Simulation summary

Crystal, Theory, Remark, Standard reduction potential vs. SHE [V]
the aqueous half-reaction [GeF(OH)3(H2O)] + 2 e⁻ ⇌ [GeOF(OH)]²⁻ + 2 H2O, ωB97M-V/SMD//B3LYP-D4 with 12 explicit outer waters plus a DLPNO-CCSD(T) correction found without them, the method's mean absolute error on like measurements is 0.08 V, -0.84